Si (space group Fd-3m), periodically ordered alloy containing 1 Ge_Si per 32 Si lattice sites, neutral Si31Ge cell of symmetry I-43m, in tension along [111], other stresses relaxed; RPBE (remark: not checked against measurements; earlier instabilities weren't tested); ideal tensile strength (ITS, first local maximum in true stress) 18.1 GPa; engineering tensile strain at peak stress 17.5 %; Δσ_ideal/σ_ideal(pure host) -1.4 %
AlN (space group P63mc), periodically ordered alloy containing 1 Ca_Al per 8 Al lattice sites, wurtzite structure, neutral Al7CaN8 cell of symmetry Cm, in tension along [0001], other stresses relaxed; RPBE (remark: not checked against measurements; the cell distorts with no load, and only one orientation of that was followed; earlier instabilities weren't tested; the crystal gives way abruptly); ideal tensile strength (ITS, first local maximum in true stress) 24.5 GPa; engineering tensile strain at peak stress 11.9 %
a perfect crystal of C11b WSi2, pulled normal to (101) at 0 K with the lateral lattice held and no shear, in its smallest cell, which allows no slip; DFT-r2SCAN (remark: not checked against measurements); theoretical tensile strength from the maximum of the normal stress–strain curve 45.6 GPa
LiTaO3 (space group R3c), LiNbO3-type structure, in tension along [0001], other stresses relaxed; DFT-PBEsol (remark: the same calculation in r2SCAN missed its lab check; in r2SCAN an instability sets in before the peak); ideal tensile strength (ITS, first local maximum in true stress) 30.6 GPa
SiC (space group F-43m), in tension along [111], other stresses relaxed; HSE06 on r2SCAN geometries (remark: the same calculation in r2SCAN missed its lab check); ideal tensile strength estimated at the r2SCAN peak strain 51.3 GPa
Σ7 (321)[-111] symmetric tilt grain boundary in bcc Mo, pulled along its normal at 0 K with the lateral lattice held, 30-site bicrystal 2.7 Å across at its narrowest with boundaries 13 Å apart, 450 eV cutoff; RPBE (remark: not checked against measurements; usually a few % past an instability); theoretical tensile strength from the maximum of the normal stress–strain curve 21.9 GPa
GaAs (space group F-43m), ordered alloy with Al on 1 of 8 Ga sites, neutral Ga7AlAs8 cell of symmetry F-43m, in tension along [111], other stresses relaxed; DFT-r2SCAN (remark: not checked against measurements; earlier instabilities weren't tested); ideal tensile strength (ITS, first local maximum in true stress) 13.3 GPa; engineering tensile strain at peak stress 15 %; Δσ_ideal/σ_ideal(pure host) 1.0 %
BN (space group F-43m), in tension along [100], other stresses relaxed; DFT-r2SCAN (remark: this method missed its lab check; in r2SCAN an instability sets in before the peak); ideal tensile strength (ITS, first local maximum in true stress) 189.8 GPa; ideal strength to Young's modulus ratio 0.249
ZnO (space group P63mc), wurtzite structure, in tension along [0001], other stresses relaxed; DFT-r2SCAN (remark: this method missed its lab check); ideal tensile strength (ITS, first local maximum in true stress) 28.0 GPa; ideal strength to Young's modulus ratio 0.192
Cu (space group Fm-3m), in tension along [221], other stresses relaxed; RPBE (remark: the same calculation in r2SCAN missed its lab check); ideal tensile strength (ITS, first local maximum in true stress) 5.56 GPa
Σ3 (111)[1-10] symmetric tilt grain boundary in bcc W, pulled along its normal at 0 K with the lateral lattice held, 30-site bicrystal 4.5 Å across at its narrowest with boundaries 14 Å apart, 450 eV cutoff; RPBE (remark: not checked against measurements; usually a few % past an instability); theoretical tensile strength from the maximum of the normal stress–strain curve 41.9 GPa
HfN (space group Fm-3m), in tension along [100], other stresses relaxed; RPBE (remark: the same calculation in r2SCAN missed its lab check; in r2SCAN an instability sets in before the peak); ideal tensile strength (ITS, first local maximum in true stress) 25.0 GPa
NiAl (space group Pm-3m), under a constant hydrostatic pressure of 4 GPa, in tension along [111], other stresses relaxed, stress and strain counted from the hydrostatic state; RPBE (remark: not checked against measurements; in r2SCAN an instability sets in before the peak); ideal tensile strength (ITS, first local maximum in true stress) 22.7 GPa; engineering tensile strain at peak stress 25 %
BaTiO3 (space group P4mm), tetragonal perovskite structure, in tension along [001], other stresses relaxed; HSE06 on r2SCAN geometries (remark: the same calculation in r2SCAN missed its lab check; in r2SCAN the structure is unstable, or nearly so, even before it's strained; another distortion may set in much earlier; the structure may change to another form before the highest stress; the functionals may not fail in the same way; earlier instabilities weren't tested); ideal tensile strength estimated at the r2SCAN peak strain 17.7 GPa
GaN (space group P63mc), wurtzite structure, in tension along [10-11], other stresses relaxed; DFT-PBEsol (remark: the same calculation in r2SCAN missed its lab check); ideal tensile strength (ITS, first local maximum in true stress) 35.3 GPa
MoSi2 (space group I4/mmm), C11b structure, under a constant hydrostatic tension of 2 GPa, in tension along [001], other stresses relaxed, stress and strain counted from the hydrostatic state; DFT-PBEsol (remark: not checked against measurements; in r2SCAN an instability sets in before the peak); ideal tensile strength (ITS, first local maximum in true stress) 34.7 GPa; engineering tensile strain at peak stress 17.5 %
TiSi2 (space group Fddd), C54 structure, axes b < a < c, in tension along [101], other stresses relaxed; DFT-r2SCAN (remark: this method missed its lab check); ideal tensile strength (ITS, first local maximum in true stress) 23.2 GPa; ideal strength to Young's modulus ratio 0.104
InP (space group F-43m), under a constant hydrostatic tension of 2 GPa, in tension along [111], other stresses relaxed, stress and strain counted from the hydrostatic state; RPBE (remark: not checked against measurements); ideal tensile strength (ITS, first local maximum in true stress) 6.96 GPa; engineering tensile strain at peak stress 12.5 %
TaN (space group P-6m2), WC-type structure, under a constant hydrostatic tension of 2 GPa, in tension along [0001], other stresses relaxed, stress and strain counted from the hydrostatic state; RPBE (remark: not checked against measurements; in r2SCAN an instability sets in before the peak); ideal tensile strength (ITS, first local maximum in true stress) 102.1 GPa; engineering tensile strain at peak stress 30 %
Ru2Al3 (space group I4/mmm), Os2Al3-type structure, in tension along [001], other stresses relaxed; DFT-PBEsol (remark: the same calculation in r2SCAN missed its lab check); ideal tensile strength (ITS, first local maximum in true stress) 15.8 GPa
Ge (space group Fd-3m), in tension along [110], other stresses relaxed; RPBE (remark: the same calculation in r2SCAN missed its lab check); ideal tensile strength (ITS, first local maximum in true stress) 10.7 GPa
NiSi (space group Pnma), MnP-type structure, axes b < a < c, in tension along [010], other stresses relaxed; RPBE (remark: the same calculation in r2SCAN missed its lab check; not well converged with the k-mesh, so an early peak may not be real); ideal tensile strength (ITS, first local maximum in true stress) 12.5 GPa
CoSi2 (space group Fm-3m), fluorite-type structure, under a constant hydrostatic pressure of 8 GPa, in tension along [100], other stresses relaxed, stress and strain counted from the hydrostatic state; DFT-r2SCAN (remark: not checked against measurements; run without spin, though a magnetic state lies lower at the highest stress; in r2SCAN an instability sets in before the peak); ideal tensile strength (ITS, first local maximum in true stress) 51.2 GPa; engineering tensile strain at peak stress 60 %
NbN (space group Fm-3m), in tension along [111], other stresses relaxed; DFT-PBEsol (remark: the same calculation in r2SCAN missed its lab check; in r2SCAN the structure is unstable, or nearly so, even before it's strained; another distortion may set in much earlier; earlier instabilities weren't tested); ideal tensile strength (ITS, first local maximum in true stress) 102.3 GPa